Calculated properties

When AgGaAl2 (space group R-3m) is calculated with r²SCAN, the real part of the dielectric function at 633 nm is -24 and the imaginary permittivity ε″ at 633 nm is 38.

When CuAgSb (space group I4/mmm) is calculated with r²SCAN, the real part of the dielectric function at 633 nm is -3.7 and the imaginary permittivity ε″ at 633 nm is 16.

We ran r²SCAN on Ca3ZrNb2N6 (space group C2/m) and found that its real part of the dielectric function at 633 nm is 4.8 and its imaginary permittivity ε″ at 633 nm is 0.98.

We ran r²SCAN on SrRhZn2 (space group R-3m) and found that its real part of the dielectric function at 633 nm is -7.1 and its imaginary permittivity ε″ at 633 nm is 17.

When ScCoB4 (space group Pbam) is calculated with r²SCAN, the real part of the dielectric function at 633 nm is 6.2 and the imaginary permittivity ε″ at 633 nm is 16.

When SrLa3Pd8 (space group R3m) is calculated with r²SCAN, the real part of the dielectric function at 633 nm is 2.2 and the imaginary permittivity ε″ at 633 nm is 20.

We ran r²SCAN+rVV10 on MgZrBi2 (space group P4/mmm) and found that its real part of the dielectric function at 633 nm is 0.01 and its imaginary permittivity ε″ at 633 nm is 18.

When Pt4AuP (space group C2/c) is calculated with r²SCAN, the real part of the dielectric function at 633 nm is -0.29 and the imaginary permittivity ε″ at 633 nm is 20.

When La2YIn (space group I4/mmm) is calculated with r²SCAN, the real part of the dielectric function at 633 nm is -6.6 and the imaginary permittivity ε″ at 633 nm is 23.

We ran r²SCAN on La3NiAg (space group C2/m) and found that its real part of the dielectric function at 633 nm is -7.3 and its imaginary permittivity ε″ at 633 nm is 20.

We ran r²SCAN on MgCuGa (space group Pnma) and found that its real part of the dielectric function at 633 nm is -13 and its imaginary permittivity ε″ at 633 nm is 25.

We ran r²SCAN on Pd8Ge2Si (space group C2/m) and found that its real part of the dielectric function at 633 nm is -3.2 and its imaginary permittivity ε″ at 633 nm is 21.

When Mg4PdGa2 (space group Cmmm) is calculated with r²SCAN, the real part of the dielectric function at 633 nm is -13 and the imaginary permittivity ε″ at 633 nm is 19.

When BaSn2 (space group P63/mmc) is calculated with r²SCAN, the real part of the dielectric function at 633 nm is 12 and the imaginary permittivity ε″ at 633 nm is 19.

We ran r²SCAN on MgCoGa5 (space group P4/mmm) and found that its real part of the dielectric function at 633 nm is -7.0 and its imaginary permittivity ε″ at 633 nm is 33.

We ran r²SCAN on LaZn2Sn2 (space group I4/mmm) and found that its real part of the dielectric function at 633 nm is -7.4 and its imaginary permittivity ε″ at 633 nm is 25.

When Ba2AuS (space group Pmmn) is calculated with r²SCAN+rVV10, the real part of the dielectric function at 633 nm is 2.0 and the imaginary permittivity ε″ at 633 nm is 0.67.

We ran r²SCAN on RhSnBi (space group F-43m) and found that its real part of the dielectric function at 633 nm is -5.0 and its imaginary permittivity ε″ at 633 nm is 23.

When HfTi8 (space group I4/mmm) is calculated with r²SCAN, the real part of the dielectric function at 633 nm is -1.9 and the imaginary permittivity ε″ at 633 nm is 17.

When Sc4AlC2S (space group P-6m2) is calculated with r²SCAN, the real part of the dielectric function at 633 nm is 5.6 and the imaginary permittivity ε″ at 633 nm is 11.

When ZrRhPd2 (space group P4/mmm) is calculated with r²SCAN, the real part of the dielectric function at 633 nm is 26 and the imaginary permittivity ε″ at 633 nm is 31.

When Nb2W3Mo2 (space group C2/m) is calculated with r²SCAN, the real part of the dielectric function at 633 nm is -2.2 and the imaginary permittivity ε″ at 633 nm is 25.

We ran r²SCAN on Sc3Mg2Ru (space group Cmmm) and found that its real part of the dielectric function at 633 nm is -1.1 and its imaginary permittivity ε″ at 633 nm is 21.

We ran r²SCAN on Sc4NiRu2In (space group R-3m) and found that its real part of the dielectric function at 633 nm is 2.0 and its imaginary permittivity ε″ at 633 nm is 11.

When Cs4TlPb3F12 (space group Im-3m) is calculated with r²SCAN, the real part of the dielectric function at 633 nm is 2.0 and the imaginary permittivity ε″ at 633 nm is 0.15.

When Ca2Pt2AsP (space group Pmc21) is calculated with r²SCAN, the real part of the dielectric function at 633 nm is 9.2 and the imaginary permittivity ε″ at 633 nm is 21.

We ran r²SCAN+rVV10 on Y3Bi2Te (space group Immm) and found that its real part of the dielectric function at 633 nm is 11 and its imaginary permittivity ε″ at 633 nm is 8.0.

We ran r²SCAN on SrSbS3 (space group Pnma) and found that its real part of the dielectric function at 633 nm is 5.5 and its imaginary permittivity ε″ at 633 nm is 7.6.

When Ta4AuAlC2 (space group P-6m2) is calculated with r²SCAN, the real part of the dielectric function at 633 nm is -0.44 and the imaginary permittivity ε″ at 633 nm is 25.

When Ca2RuPt3Si4 (space group P-4m2) is calculated with r²SCAN, the real part of the dielectric function at 633 nm is -3.8 and the imaginary permittivity ε″ at 633 nm is 20.

We ran r²SCAN on Hf3Zn4Al2 (space group C2/m) and found that its real part of the dielectric function at 633 nm is 3.3 and its imaginary permittivity ε″ at 633 nm is 18.

When Sr2Zn3Al2 (space group C2/m) is calculated with r²SCAN, the real part of the dielectric function at 633 nm is -6.7 and the imaginary permittivity ε″ at 633 nm is 23.